Relaxed structures from a DFT study of Hg on Ti's site in TiO2 (P42/mnm)

They can include metastable forms, forms that only their symmetry keeps from distorting, and reference structures, such as a clean host or a free molecule. Many lattices were held, and may come from another functional. Learned potentials proposed many of the starting structures, and made any amorphous part.

A supercell with the defect (1 Hg, 96 O and 47 Ti atoms, charge -1, net moment 1 μB), relaxed in HSE06:
144
Lattice="0 9.1924 8.8595 9.1924 0 -8.8595 0 9.1924 -8.8595" pbc="T T T"
O 7.774 7.812 -14.773
Ti 9.177 9.192 -14.765
O 8.352 5.572 -13.334
Ti 6.984 6.89 -13.293
O 8.306 10.085 -13.273
Ti 6.873 11.468 -13.261
O 7.79 7.788 -11.801
Ti 4.561 9.157 -11.836
O 5.997 10.592 -11.794
O 7.793 12.387 -11.793
Ti 9.181 13.779 -11.85
O 8.292 5.465 -10.341
Ti 6.873 6.962 -10.344
O 5.492 8.287 -10.332
O 3.687 10.083 -10.333
O 8.306 10.084 -10.334
Ti 6.89 11.492 -10.337
O 5.484 12.896 -10.335
O 8.297 14.693 -10.338
Ti 4.59 4.638 -8.853
Ti 9.19 4.591 -8.893
O 3.199 7.794 -8.86
O 7.796 7.782 -8.866
Ti 9.189 9.193 -8.867
O 1.409 10.593 -8.851
O 5.997 10.594 -8.878
O 7.794 12.39 -8.876
Ti 9.166 18.313 -8.851
O 5.998 6.004 -8.849
Ti 4.615 9.209 -8.822
O 7.781 16.98 -8.847
O 7.834 3.24 -8.674
O 8.309 0.882 -7.371
O 5.481 3.714 -7.37
O 3.698 5.503 -7.363
O 8.306 5.508 -7.364
Ti 2.343 6.943 -7.371
Ti 6.919 6.852 -7.378
O 0.908 8.293 -7.364
O 5.492 8.303 -7.39
O 3.704 10.086 -7.39
O 8.303 10.083 -7.397
Ti 2.23 11.481 -7.381
Ti 6.923 11.525 -7.409
O 5.485 12.896 -7.397
O 8.315 14.693 -7.396
Ti 6.804 16.087 -7.386
Ti 6.844 2.245 -7.331
O 6.003 10.599 -5.962
O 7.806 12.401 -5.976
O 3.217 3.177 -5.912
Ti 9.15 4.549 -5.901
Ti 4.594 4.575 -5.911
O 1.422 6.018 -5.917
O 6.008 5.996 -5.907
O 3.202 7.797 -5.907
O 7.782 7.793 -5.904
Ti 4.648 9.243 -5.909
O 1.4 10.603 -5.906
O 3.199 12.379 -5.904
Ti 4.608 13.788 -5.915
O 6.017 15.17 -5.897
O 5.985 1.387 -5.834
O 7.788 3.19 -5.849
O 0.975 3.753 -4.475
Ti 6.945 11.541 -4.478
Ti 2.276 2.369 -4.43
O 5.488 3.706 -4.414
O 3.703 5.495 -4.426
O 8.299 5.486 -4.421
Ti 2.32 6.912 -4.429
Ti 6.873 6.937 -4.445
O 0.902 8.301 -4.426
O 5.484 8.28 -4.447
O 3.688 10.083 -4.446
O 8.309 10.074 -4.44
Ti 2.367 11.495 -4.438
O 0.894 12.896 -4.421
O 5.482 12.907 -4.439
O 3.691 14.689 -4.446
O 5.475 17.481 -4.415
O 7.916 12.514 -3.275
O 5.955 10.547 -3.138
Ti 4.59 4.6 -2.957
O 1.423 6.019 -2.96
O 3.198 7.795 -2.951
O 7.792 7.783 -2.961
Ti 0.064 9.243 -2.956
O 3.189 12.389 -2.96
Ti 4.621 13.851 -2.97
O 1.398 15.186 -2.95
O 6.009 15.193 -2.963
O 3.191 16.977 -2.952
O 3.192 3.193 -2.943
Ti 0.017 4.616 -2.946
O 5.994 6.006 -2.945
Ti 4.593 9.191 -2.915
O 1.415 10.592 -2.944
Ti 2.305 2.214 -1.49
O 0.864 3.691 -1.482
O 3.695 5.494 -1.476
Ti 6.913 6.823 -1.478
Ti 2.292 6.893 -1.472
O 0.902 8.294 -1.475
O 5.498 8.323 -1.469
O 8.391 9.999 -1.477
O 3.733 10.097 -1.469
Hg 6.894 11.489 -1.476
Ti 2.286 11.572 -1.47
O 0.91 12.898 -1.478
O 5.4 12.982 -1.476
O 3.683 14.709 -1.475
Ti 2.297 16.087 -1.473
O 0.914 17.464 -1.476
O 3.183 3.196 -0.007
Ti 4.531 4.543 -0.008
O 1.399 5.994 0
O 6 6.001 -0.01
O 3.174 7.77 0.01
Ti 4.58 9.173 -0.005
O 1.406 10.595 -0.009
O 3.193 12.378 0.014
Ti 0.034 13.824 0.026
O 1.407 15.196 0.001
O 5.873 10.467 0.325
O 0.91 3.706 1.495
O 3.696 5.488 1.476
Ti 2.279 6.88 1.479
O 5.438 8.216 1.523
O 0.895 8.293 1.476
O 3.623 10.036 1.524
Ti 2.324 11.42 1.469
O 0.906 12.912 1.464
Ti 0.011 9.213 2.947
Ti 0.056 13.84 2.914
O 1.396 5.991 2.957
O 3.176 7.771 2.967
Ti 4.55 9.144 2.995
O 1.382 10.612 2.961
Ti 2.259 6.851 4.42
O 0.901 8.285 4.412
O 3.692 10.069 4.444
Ti 0.001 9.152 5.889
O 1.405 10.603 5.894
